{"compound": "Al2ZnPtBa", "space_group": "I4mm", "method": "AM05+SOC", "density of states within about 0.2 eV of the Fermi energy [states/eV per atom]": 0.663}
{"compound": "Na4CuNCl2", "space_group": "Immm", "method": "DFT (PBEsol)", "density of states within about 0.2 eV of the Fermi energy [states/eV per atom]": 0.177, "Hill shear modulus [GPa]": 15.08, "isotropic Young's modulus in the Voigt–Reuss–Hill (VRH) scheme [GPa]": 39.16, "VRH Poisson's ratio": 0.298, "polycrystalline P-wave velocity [km s⁻¹]": 4.763, "isotropic aggregate VS [km s⁻¹]": 2.554}
{"compound": "layered MoLiO2", "space_group": "R-3m", "method": "WC", "density of states within about 0.2 eV of the Fermi energy [states/eV per atom]": 0.245, "average electron speed at the Fermi level [10⁵ m/s]": 6.520}
{"compound": "Ca2Ge4AsP3", "space_group": "Pm", "system": "under +6.75% shear between [010] and [001]", "method": "DFT-LDA", "density of states within about 0.2 eV of the Fermi energy [states/eV per atom]": 0.086, "strain energy per atom [meV/atom]": 20.97, "τ [GPa]": 4.928}
{"compound": "Rh2Co3Ni", "space_group": "C2/m", "system": "+2% uniaxial strain along [001]", "method": "HSE06 hybrid DFT", "density of states within about 0.2 eV of the Fermi energy [states/eV per atom]": 0.315, "degree of spin polarisation around EF [%]": -18.55, "maximum site-projected spin moment [μ_B]": 2.305}
{"compound": "Au2RhSc", "space_group": "P4/mmm", "method": "mBEEF", "density of states within about 0.2 eV of the Fermi energy [states/eV per atom]": 0.153}
{"compound": "GaCu2Zr", "space_group": "Fm-3m", "system": "uniaxial strain ε = -2.25% along [111]", "method": "HISS+SOC", "density of states within about 0.2 eV of the Fermi energy [states/eV per atom]": 0.225, "average electron speed at the Fermi level [10⁵ m/s]": 9.736, "strain energy per atom [meV/atom]": 4.675, "σ_uniaxial (tensile > 0) [GPa]": -4.816}
{"compound": "SnGe", "space_group": "P-6m2", "system": "uniaxial strain ε = -0.75% along [0001]", "method": "r²SCAN+SOC", "density of states within about 0.2 eV of the Fermi energy [states/eV per atom]": 0.026, "strain energy per atom [meV/atom]": 0.609, "σ_uniaxial (tensile > 0) [GPa]": -0.908}